According to HSE06 hybrid DFT, Ga₄P₃As in R3̄m, no. 166 has an atomic volume of 17.3 Å^3/atom.

According to SevenNet-l3i5 (machine-learned potential), BeZnGe₂Sb₄ in I4̄, no. 82 has an atomic volume of 27.0 Å^3/atom.

According to PBEsol+D3, Ca₃Al₂Te₆ in R3, no. 146 (biaxial ε∥ = -3%, (0001) plane) has an atomic volume of 33.8 Å^3/atom.

At the BLYP level, NbSiSb in P4/nmm shows an atomic volume of 19.7 Å^3/atom.